Simulation summary

monoclinic In<sub>4</sub>Al<sub>3</sub>P<sub>2</sub>As<sub>5</sub> (No. 8)
functional: vdW-DF3-opt2
calculated largest gap near E<sub>F</sub>: 0.405 eV
calculated HOMO-LUMO gap: 0.405 eV

AgAlO2 (P63/mmc)
functional: DD-RSH-CAM
calculated largest gap near E<sub>F</sub>: 3.617 eV
calculated HOMO-LUMO gap: 3.617 eV
experiment: AgAlO2 (β, cristobalite type): band gap = 2.95 eV

triclinic ZnIn<sub>2</sub>S<sub>2</sub>Se<sub>2</sub> (No. 1)
functional: M06
calculated largest gap near E<sub>F</sub>: 2.654 eV
calculated HOMO-LUMO gap: 2.654 eV

NiV2F12 (P-1), neutral Ni-on-V antisite, 45-atom cell
functional: r2SCAN+rVV10
calculated largest gap near E<sub>F</sub>: 1.605 eV
calculated HOMO-LUMO gap: 0.000 eV

PbCd5S2Se4 (Cm), neutral H interstitial, 36-atom cell
functional: HSE06
calculated largest gap near E<sub>F</sub>: 1.567 eV
calculated HOMO-LUMO gap: 0.000 eV

Cu3NbS3Se (R3m), Mg substituting for Cu, 1 in 12
functional: DD-PBE0
calculated largest gap near E<sub>F</sub>: 1.675 eV
calculated HOMO-LUMO gap: 0.427 eV
net magnetic moment of the simulation cell (spin only): 1 μ_B
largest single-site spin moment (m<sub>max</sub>): 0.425 μ_B

orthorhombic Na<sub>3</sub>Ca<sub>2</sub>TaO<sub>6</sub> (No. 70), S<sub>O</sub> (site 1 of 2), 1/12 substitution
functional: B3LYP
calculated largest gap near E<sub>F</sub>: 5.000 eV
calculated HOMO-LUMO gap: 5.000 eV

hexagonal Cd<sub>2</sub>HgS<sub>3</sub> (No. 186), neutral S<sub>Hg</sub>, supercell size: 36 atoms
functional: r2SCAN+D3(BJ)
calculated largest gap near E<sub>F</sub>: 0.838 eV
calculated HOMO-LUMO gap: 0.838 eV